First-principles data

| compound | symmetry | case | functional | remark | result |
|---|---|---|---|---|---|
| monoclinic (P21/c) HfO2 with Y on 12.5% of the cation sites and compensating vacancies on 3.12% of the O sites, with the dopants clustered on neighbouring sites | - | fully relaxed Hf28Y4O62 supercell | HSE | not checked against measurements | average ion-clamped dielectric constant ε∞ 4.14 |
| amorphous InGaZnO4 | - | Zn atom (with a share of the trapped electrons; neighbours O at 1.96, 2.02 and 2.05 Å; nearest metal Ga at 2.34 Å; 2.4 Å from the defect) at interstitial H (charge -1; as a hydroxyl; nearest metals Zn at 2.4 Å, Zn at 2.5 Å, Zn at 2.6 Å, In at 2.6 Å and Ga at 2.8 Å) | HSE06 on r2SCAN geometries | such values missed their lab check; a learned potential made the glass; it may ionize in a larger cell; metals trap two of the electrons, and in HSE06 such forms are almost never as stable as charge +1 | ⁶⁷Zn quadrupolar coupling constant C_Q -18.7 MHz; quadrupole asymmetry parameter η 0.21 |
| WOI3 | Pnnm | - | rev-vdW-DF2 | open d shells are described poorly without a U | highest phonon wavenumber, LO-TO splitting not included 841 cm-1; ZPE 0.031 eV atom⁻¹; molar vibrational entropy at 298 K (per mole of formula units) 201.2 J/(mol K) |
| wurtzite GaN with 4.17% Ca and 4.17% Hf on the cation sublattice | - | no applied stress, one quasirandom Ga44Ca2Hf2N48 supercell, single-domain homogeneous reversal by way of the h-BN-type structure | HSE06 on r2SCAN+rVV10 geometries | not checked against measurements | switching barrier Eb 414.9 meV per formula unit |
| the aqueous cleavage of the Zr-N bond of Zr(OH)3-NH2 (a cluster model of the oxidised surface of a nitride of Zr) by OH⁻ | - | 3 further explicit waters, etchant at 1 mol/L, hydrolysis | ωB97M-V/C-PCM//B3LYP-D4 | this method missed its lab check; includes the metal's uptake of water; the metal may hold too few waters | Gibbs free energy of the reactant complex relative to the separated reactants at 25 °C -161.3 kJ/mol; relative Gibbs free energy of the Zr–N cleavage TS at 25 °C (separated reactants = 0) -117.7 kJ/mol; ΔG(separated reactants → product complex) at 25 °C -148.6 kJ/mol |
| pair of neutral Hf and Ta atoms in vacuum | - | lowest state found, referenced to the free atoms | scalar-relativistic LDA | not checked against measurements; lacks spin-orbit coupling, which matters here | interatomic potential at 1.8 Å -0.857 eV; interatomic potential at 2 Å -3.745 eV; interatomic potential at 2.2 Å -4.527 eV |
| quartz (SiO2) | P3221 | Hg on the Si site, most stable configuration of each charge state | HSE | the supercell may bias an open shell's anisotropy; not checked against measurements | min eig(Pij), elastic dipole tensor, q = -1, EF − E_VBM = 0 (positive for expansion) 1.0 eV; median eigenvalue of Pij for q = -1 and EF = Ev (positive = lattice expansion) 1.9 eV; elastic dipole tensor, max. principal value (q = -1, EF at VBM, > 0 for expansion) 10.5 eV |
| bare rutile-phase SnO2 (110) substrate | - | surface O atom (bonded to 3 Sn; 2.6 Å below the surface's top heavy atom; one of 6 alike) | PBEsol ΔSCF on r2SCAN+rVV10 geometries | its lab check passed, but had no case like this | O 1s core ionization energy (vacuum-level reference, calibrated using one measured peak) 536.36 eV; oxygen 1s core-electron binding energy shift (ΔCEBE) from the same level in the substrate -0.47 eV |
| reaction Ti(CH3)Cl3(g) + 4 Si2Cl6(g) + 2 H2(g) → TiSi2(s) + 6 SiCl4(g) + CH4(g) + 3 HCl(g) | - | - | rev-vdW-DF2 | this method missed its lab check, putting depositions too far uphill | reaction energy (electronic) 0.90 eV; ΔG at 200 °C with each gas at 1 bar -0.61 eV; ΔG at 300 °C with each gas at 1 bar -0.91 eV; ΔG at 400 °C with each gas at 1 bar -1.20 eV |
| W (110), bare | - | reaction HfI4 → HfI3* + I* at a full inhibitor layer of bis(dimethylamino)dimethylsilane (bound by SiMe2(NMe2)2 → SiC4H12N* + C2H6N*; 1.3 per nm²), supercell area of 1.48 nm² | rev-vdW-DF2//r2SCAN+rVV10 | not checked against measurements; the inhibitors move aside, over an unknown barrier | energy change of reaction from isolated reactants to adsorbed products -0.99 eV |
| clean Ge(001)-2×1 | - | reaction SiH4(g) → SiH3* + H* (dissociative adsorption) at the two atoms of one dimer (bare Ge and bare Ge), 2.56 nm² cell | r2SCAN+rVV10 | - | ZPE(TS) − ZPE(adsorbed state) -0.05 eV; ZPE correction to the transition state energy, referenced to the separated reactants -0.02 eV; ZPE shift of the initial-state adsorption energy (before reaction) 0.03 eV; zero-point energy correction to the reaction energy from the separated reactants to the product 0.04 eV |
| LaRuSi2 | P21/m | r2SCAN structure, axes b < a < c | GGA-PBEsol | - | average Fermi velocity 4.69 ×10⁵ m/s |
| amorphous In-Ga-Zn-O (In:Ga:Zn = 3:1:2) | - | In atom (bonded to 5 O at 2.08 to 2.19 Å), quenched sample no. 1, free of defects | HSE06 on r2SCAN geometries | such values missed their lab check, which had only other elements; a learned potential made the glass | C_Q(¹¹⁵In) 291 MHz |
| clean tungsten (110) versus OH-terminated amorphous SiO2 (4.1 OH/nm²) | - | initial uptake of dichlorobis(cyclopentadienyl)hafnium after the inhibitor acetic acid (100 Pa; a layer with a one-molecule gap in each cell wherever it stays), precursor partial pressure 10 Pa | transition-state theory on optB88-vdW//r2SCAN+rVV10 (no better than guessing on published processes) | r2SCAN+rVV10 missed its lab check on sticking probabilities; first steps on ideal surfaces, not a film's selectivity; one patch of a glass that a learned potential made; the limits are for a further step that takes 1 s or no time; the reference surface relaxed to a lower form; the slab has a lower form; this approach missed its lab check on selectivity; uptake on SiO2 may be too high; uptake on W(110) is rough | lower estimate of log10 of the relative uptake rate, W(110) vs. SiO2, at T = 150 °C -19.3; upper end of the range of log10(rate on W(110) / rate on SiO2) for uptake at 150 °C -18.2 |
| O-deficient site (V_O) with added H close to the a-Al2O3/a-InGaZn4O7 interface | - | z = 0.7 Å into amorphous Al2O3, with z = 0 at interface 1 | HSE | one site in one model; the passivant doesn't stay bonded at the defect; its depth differs with its charge | M_tot (spin) for charge state +3 0.00 μ_B; nearest-neighbour distance of the H atom (H–O), q = +3 0.977 Å; IAO charge of the H atom, charge state +3 0.41 e |
| gaseous TaCl3 | - | name: tantalum trichloride | r2SCAN-D4//ωB97X-D3(BJ) | not checked against measurements; a ground state's spin is unsure | first vertical ionization energy 7.60 eV; AIE 7.49 eV; vertical electron affinity EA_v 1.04 eV; EA (adiabatic) 1.28 eV; VDE of the anion 1.75 eV |
| zircon-type ZrSiO4 | - | Mg hopping between interstitial positions, path: the lowest for long-range travel along one line, charge +2 | r²SCAN | not checked against measurements | lowest eigenvalue of the saddle-point elastic dipole tensor relative to the orientation-averaged ground state (positive for lattice expansion) -0.6 eV; intermediate principal component of the activation elastic dipole, saddle point minus orientation-averaged ground state (positive if it expands the crystal) 2.2 eV; largest principal value of the saddle-point elastic dipole tensor relative to the orientationally averaged ground-state dipole tensor (positive for lattice expansion) 3.5 eV |
| F adsorbed on clean Cu(111), coverage 13.7 nm⁻² | - | reaction HF(g) → F(surface) + 1/2 H2(g), cell area 0.66 nm² | rev-vdW-DF2//r2SCAN+rVV10 | r2SCAN+rVV10 missed its lab check; a rebuilt layer, which a real surface needn't reach | average ΔE of reaction over the coverage range from zero to the present coverage 0.11 eV |
| MnP-type NiSi(010) / Ta-terminated rock-salt TaN(111) (7 atomic planes) / MnP-type NiSi(010) junction | - | bottom/middle/top, surface cell ratio 3:10:3, ε_max = 2.3%, in-plane rotation of close-packed rows between adjacent crystals 7° (lower interface), 7° (upper interface) | LAK + Landauer transport | the same calculation in r2SCAN missed its lab check on sharp joins of pure metals; an idealized interface; a lower structure may exist | area-specific resistance 3.54 fΩ m²; average electron reflection coefficient 66.0 %; G/A (Landauer) 0.1862 ×10¹⁵ S/m² |
| solid Ga(C5H7O3)3 (C5H7O3 has SMILES COC(=O)C=C(C)[O-]) | - | P-1 molecular solid, 2 f.u. in each primitive cell, hypothetical packing borrowed from the analogous aluminum compound | rev-vdW-DF2 | this method missed its lab check on differences between like compounds; this functional's sublimation energies depend on the pseudopotentials | energy of sublimation in the static-lattice approximation 144.3 kJ/mol; enthalpy of sublimation at 298 K, estimated as the static sublimation energy minus 2RT 139.4 kJ/mol; ΔE (crystal → unrelaxed gas-phase molecules) 151.0 kJ/mol; energy of the gas-phase optimised molecule relative to the isolated molecule in its crystal conformation -6.7 kJ/mol |
| Ti self-diffusion in bulk hcp Ti | - | - | GGA-PBEsol | the same calculation in r2SCAN missed its lab check; not relaxed in its magnetic state | energy required to form a Ti vacancy 2.16 eV |
| wz-GaN with a cation-site Y concentration of 33.3% | - | (0001) film, εxx = εyy = -1%, single SQS cell (Ga32Y16N48) | DFT-LDA | not checked against measurements | c-axis longitudinal speed of sound under open-circuit conditions 6.53 km/s |
| rhombohedral-stacked WS2 bilayer in the AbA BcB configuration | - | anion sites in capitals, lowest plane first, at a biaxial strain of +1% | rev-vdW-DF2 | not checked against measurements; sensitive to the choice of valence shells | vertical separation between the closest atomic planes of neighboring layers 3.040 Å |
| MoCl5 adsorbed on bare α-Al2O3(0001) | - | coverage 0.73 per nm², reacted: split into MoCl4 (on Al and O) and Cl (on Al), 1 Mo-Cl bond opened | r2SCAN+rVV10 | not checked against measurements; other products may be lower | adsorption energy with surface reaction, referenced to the gas-phase molecule (exothermic negative) -3.15 eV |
| a-InZnO (In:Zn = 5:1) | - | O atom (neighbours In at 2.00 Å (which has 4 O), In at 2.03 Å (5 O), In at 2.19 Å (5 O); 3.04 Å from the defect) at an O vacancy (charge +2; the missing O was bonded to 1 In and 2 Zn; nearest metals In at 2.4 Å, Zn at 2.4 Å, Zn at 2.7 Å, In at 3.6 Å and In at 3.7 Å) | HSE06 ΔSCF on r2SCAN geometries | not checked against measurements; a learned potential made the glass; without the cell's charged background, about 0.2 eV higher per unit of positive charge | ΔEB(O 1s) with respect to the pristine-film O average 0.63 eV |
| gas-phase dissociative ionization e⁻ + BCl(NMe2)2 → BCl(NMe2)⁺ + NMe2 + 2 e⁻ | - | - | r2SCAN-D4//ωB97X-D3(BJ) | not checked against measurements | thermodynamic threshold (T = 0 K) 10.90 eV |
| amorphous Si3N4 with 4.3 NH2 and 4.3 NH per nm² | - | (2,4-dimethylpentadienyl)(ethylcyclopentadienyl)ruthenium adsorbed on a full inhibitor layer of butanal (bound by butanal → C4H8O*; 0.9 per nm²), 1.16 nm² cell | transition-state theory on rev-vdW-DF2//r2SCAN+rVV10 | not checked against measurements; crowded by its periodic images; one patch of a glass that a learned potential made; the slab has a lower form; with estimated vibrations | Arrhenius Ea for molecular desorption at 250 °C 0.82 eV; decadic logarithm of the molecular desorption rate constant in s⁻¹ at 150 °C 9.1; decadic logarithm of the molecular desorption rate constant in s⁻¹ at 250 °C 11.0; decadic logarithm of the molecular desorption rate constant in s⁻¹ at 350 °C 12.2 |
| the gas-phase ion-pair formation e⁻ + NHBr → NH⁺ + Br⁻ + e⁻ | - | - | r2SCAN-D4//ωB97X-D3(BJ) | not checked against measurements; a ground state's spin is unsure | thermodynamic threshold (T = 0 K) 12.60 eV |
| Cl-passivated Si(001)-2×1 | - | band of the Ge-Si stretch of Si bonded to three Cl and Ge (mixed with the skeletal bend at Si bonded to three Cl and Ge; symmetric Si-Cl stretch of Cl bonded to Si; one mode per cell) at the reacting site after the step SiCl2(g) + Cl* → SiCl3* (at a surface Ge atom next to Si), simulation cell of 2.4 nm² | GGA-PBEsol | not checked against measurements; the product may have lower forms; rough, from few k-points | IR band intensity per simulation cell (sum over both field directions parallel to the surface) 3.3 km/mol |
| a shorted capacitor of tetragonal (P4mm) BaTiO3 (001) between TiN(001) electrodes | - | 17 cation planes thick, ending in BaO, rock-salt TiN strained to fit the film, abrupt single-domain model, at the interface that the polarization points toward | r2SCAN+rVV10 | not checked against measurements; the electrode is strained by up to 6.1% | density of atomic contacts across the interface between film-side Ba and electrode-side Ti 31.8 per nm²; smallest interatomic separation between film-side Ba and electrode-side Ti 3.12 Å; ⟨d⟩ of Ba(film)–Ti(electrode) contacts 3.91 Å; density of atomic contacts across the interface between film-side Ba and electrode-side N 25.4 per nm²; smallest interatomic separation between film-side Ba and electrode-side N 3.39 Å; ⟨d⟩ of Ba(film)–N(electrode) contacts 3.39 Å |
| amorphous In-Ga-Zn-O (In:Ga:Zn = 3:1:1) | - | O atom (bonded to 2 In and 2 Ga at 1.89 to 2.28 Å), quenched sample no. 4, free of defects | LAK on r2SCAN geometries | such values missed their lab check; a learned potential made the glass | NQCC C_Q for ¹⁷O 1.66 MHz |
| FeSi-type RuSi | - | Cl interstitial | r2SCAN with HSE06 band edges | a lower state may be missing; this method missed its lab check | highest stable charge state 1 e; lowest stable charge state 0.00 e |